When an O atom (neighbours Ga at 1.89 Å (which has 3 O), Zn at 1.99 Å (4 O), Zn at 2.01 Å (4 O), Zn at 2.20 Å (5 O); 3.11 Å from the defect) at an O vacancy (charge +1; the missing O was bonded to 1 In and 2 Ga; nearest metals In at 1.4 Å, Ga at 2.0 Å, Ga at 2.4 Å, In at 3.3 Å and Zn at 3.5 Å) in amorphous In-Ga-Zn oxide (In:Ga:Zn = 2:3:1) is calculated with HSE06 on r²SCAN geometries (remark: a learned potential made the glass; this form is never the stable one in HSE06), the s-projected atomic spin population (PAW sphere) is 0.005 electrons and the p-electron spin moment of the atom within its PAW sphere is 0.051 electrons.
When an In atom (neighbours O at 2.08, 2.08, 2.16 and 2.29 Å; H at 1.81 Å; nearest metal In at 2.99 Å; 1.81 Å from the defect) at an O vacancy with one H 2.7 Å away (charge 0; as H on metal; the missing O was bonded to 3 In; the metals nearest to the vacant site are In at 1.7 Å, Zn at 2.4 Å, In at 2.5 Å, Zn at 2.5 Å and Zn at 3.2 Å) in non-crystalline In-Zn oxide of metal composition In:Zn = 2:1 is calculated with HSE06 on r²SCAN geometries (remark: a learned potential made the glass; the structure isn't a minimum in HSE06; it may ionize in a larger cell; this form is never the stable one in HSE06), the s-projected atomic spin population (PAW sphere) is -0.005 electrons, the p-electron spin moment of the atom within its PAW sphere is 0.003 electrons and the l = 2 spin population in the atom's PAW augmentation sphere is 0.010 electrons.
We ran r2SCAN on a Zn atom (neighbours O at 1.93, 1.96 and 2.07 Å; nearest metal Zn at 3.00 Å; 1.74 Å from the defect) at an O vacancy with one H 2.9 Å away (charge 0; as H on metal; the missing O was bonded to 1 Ga and 3 Zn; the metals nearest to the vacant site are Zn at 1.7 Å, Zn at 1.9 Å, Ga at 3.4 Å, Zn at 3.4 Å and Ga at 3.6 Å) in amorphous Ga-Zn oxide (Ga:Zn = 1:2) (remark: a learned potential made the glass; this form is never the stable one in HSE06) and found that its s-projected atomic spin population (PAW sphere) is 0.064 electrons, its p-electron spin moment of the atom within its PAW sphere is 0.044 electrons and its l = 2 spin population in the atom's PAW augmentation sphere is 0.005 electrons.
When a Ga atom (neighbours O at 1.86, 1.87 and 1.87 Å; nearest metal Ga at 2.75 Å; 1.97 Å from the defect) with the most spin in its sphere at an O vacancy holding one H (charge 0; as H on metal; the missing O was bonded to 3 Ga; nearest metals Ga at 1.7 Å, Ga at 2.0 Å, Ga at 2.0 Å, Zn at 3.5 Å and Ga at 3.5 Å) in non-crystalline Ga-Zn oxide of metal composition Ga:Zn = 2:1 is calculated with LAK on r²SCAN geometries (remark: a learned potential made the glass; this form is never the stable one in HSE06), the s-projected atomic spin population (PAW sphere) is 0.118 electrons, the p-electron spin moment of the atom within its PAW sphere is 0.101 electrons and the l = 2 spin population in the atom's PAW augmentation sphere is 0.004 electrons.
When an H atom (neighbours Ga at 1.59 Å (which has 3 O), In at 2.16 Å (5 O); nearest O at 2.31 and 2.36 Å) at an O vacancy with one H 2.7 Å away (charge 0; as H on metal; the missing O was bonded to 2 In and 2 Ga; the metals nearest to the vacant site are In at 1.9 Å, Ga at 2.1 Å, In at 2.2 Å, Ga at 2.5 Å and Ga at 3.6 Å) in amorphous In-Ga oxide (In:Ga = 2:1) is calculated with r2SCAN (remark: a learned potential made the glass; this form is never the stable one in HSE06), the s-projected atomic spin population (PAW sphere) is 0.022 electrons.
When an In atom (neighbours O at 2.06, 2.11, 2.15, 2.16 and 2.25 Å; nearest metal Zn at 3.07 Å; 4.35 Å from the defect) at an O vacancy with one H 3.7 Å away (charge 0; as H on metal; the missing O was bonded to 3 Ga; the metals nearest to the vacant site are Ga at 1.5 Å, Zn at 2.1 Å, Ga at 2.6 Å, Ga at 3.1 Å and In at 4.0 Å) in amorphous In-Ga-Zn-O (In:Ga:Zn = 1:4:1) is calculated with LAK on r²SCAN geometries (remark: a learned potential made the glass; this form is never the stable one in HSE06), the s-projected atomic spin population (PAW sphere) is 0.002 electrons, the p-electron spin moment of the atom within its PAW sphere is 0.001 electrons and the l = 2 spin population in the atom's PAW augmentation sphere is 0.001 electrons.
We ran r2SCAN on an In atom (neighbours O at 2.05, 2.09 and 2.14 Å; nearest metal Zn at 3.03 Å; 3.3 Å from the defect) with the most spin in its sphere at an O vacancy holding one H (charge 0; as H on metal; the missing O was bonded to 2 In and 2 Zn; nearest metals Zn at 1.8 Å, Zn at 2.0 Å, Ga at 3.3 Å, In at 3.3 Å and In at 3.4 Å) in low-density a-InGaZnO₄ (ρ = 5.24 g/cm³) (remark: a learned potential made the glass; it may ionize in a larger cell; this form is never the stable one in HSE06) and found that its s-projected atomic spin population (PAW sphere) is 0.159 electrons, its p-electron spin moment of the atom within its PAW sphere is 0.065 electrons and its l = 2 spin population in the atom's PAW augmentation sphere is 0.007 electrons.
When an In atom (neighbours O at 2.07, 2.15, 2.18, 2.20, 2.27 and 2.28 Å; nearest metal Ga at 3.20 Å; 6.24 Å from the defect) at an O vacancy holding one H (charge 0; as H on metal; the missing O was bonded to 3 In and 1 Ga; nearest metals Ga at 2.1 Å, In at 2.5 Å, In at 2.7 Å, In at 3.2 Å and In at 3.2 Å) in non-crystalline In-Ga oxide of metal composition In:Ga = 1:1 is calculated with r2SCAN (remark: a learned potential made the glass; this form is never the stable one in HSE06), the s-projected atomic spin population (PAW sphere) is 0.003 electrons, the p-electron spin moment of the atom within its PAW sphere is 0.001 electrons and the l = 2 spin population in the atom's PAW augmentation sphere is 0.000 electrons.